Crystal  Space group  Method  Result
Sb2SrZr  R-3m  r2SCAN+rVV10  Sr-4d N(E_F) per eV per Sr atom 0.13; Zr-4d N(E_F) per eV per Zr atom 0.33; Sb-5s N(E_F) per eV per Sb atom 0.002; Sb-5p N(E_F) per eV per Sb atom 0.13
NaO5PZr  C2/c  DFT-r2SCAN  density of states effective mass for electrons 2.2 mₑ; conduction-band effective DOS at 300 K 8.2e+19 cm⁻³; energy difference between the first and second conduction bands 0.16 eV; m_h 0.91 mₑ; hole DOS mass m_dh 9.3 mₑ; effective valence band density of states (300 K) 7.1e+20 cm⁻³
Si6V5Zr5  Amm2  DFT-r2SCAN  minimum vanadium–silicon bond distance d_min 2.48 Å; shortest V–V distance 2.54 Å; minimum zirconium–silicon bond distance d_min 2.62 Å
KLiO3Ti  Cmcm  DFT-r2SCAN  average volume per atom 12.5 Å3/atom
CuK2S4Ta  Fddd  r2SCAN+rVV10  pressure coefficient of the band gap dE_g/dP -7.3 meV/GPa; calculated derivative of the band gap with respect to ln V 0.17 eV; calculated derivative of the smallest direct gap with respect to ln V -0.13 eV; modulus of hydrostatic compression 22.9 GPa
CuFeRh4Se8  F-43m  DFT-r2SCAN  average volume per atom 19.8 Å3/atom
AgIn3Pd4Sr2  P-4m2  DFT-r2SCAN  formation energy per atom -0.59 eV atom⁻¹
C8H6BrNS2  P21  r2SCAN+rVV10 shifted to the HSE06 gap  refractive index n_b at 589 nm 1.72; n (λ = 589 nm, E nearly ⊥ bc) 1.96; refractive index at 589 nm at 5° to the c axis 2.39
Si2Ta3  P4/mbm  DFT-r2SCAN  interband contribution to ε_2 at 0.5 eV 61; interband contribution to ε_2 at 0.75 eV 48; interband contribution to ε_2 at 1 eV 37; interband contribution to ε_2 at 1.25 eV 28; interband contribution to ε_2 at 1.5 eV 28; interband contribution to ε_2 at 2 eV 21
Ag2La2O2SSe  P4mm  DFT-r2SCAN  electron effective mass 0.37 mₑ
AsBaSr  P21/m  r2SCAN+rVV10  net magnetization 0.04 Bohr magnetons per atom
NiTiZn3  Pm-3m  DFT-r2SCAN  Ni quadrupolar coupling constant C_Q (absolute value) 5.34 MHz; highest nuclear quadrupole resonance frequency of nickel 2.67 MHz